At the HISS level, DB_Si (Ge2O back-bond configuration) near the Si0.75Ge0.25(001)/SiO2/HfO2 interface (Si0.75Ge0.25 at the in-plane lattice constant of Si) (0.4 Å into the Si0.75Ge0.25 from interface 4, the lower (001) face of Si0.75Ge0.25 against SiO2, total charge 0, reaction: Si-F + H2O → Si-OH + HF) (remark: one path at one site in one model; not checked against measurements) shows an energy of the transition state relative to the neutral passivated site alone and H2O in the gas of 1.18 eV and an energy of the final state relative to the neutral passivated site alone and H2O in the gas of 0.75 eV.
At the RPBE level, a Si dangling bond (backed by two Si and one O) near the interface of HfO2/SiO2 on Si(001) (0.5 Å into the Si from interface 4, the lower (001) face of Si against SiO2, total charge 0, reaction: Si-H + H2O → Si-OH + H2) (remark: one path at one site in one model; more than one step, with one saddle converged; not checked against measurements) shows an energy of the transition state relative to the neutral passivated site alone and H2O in the gas of 1.59 eV.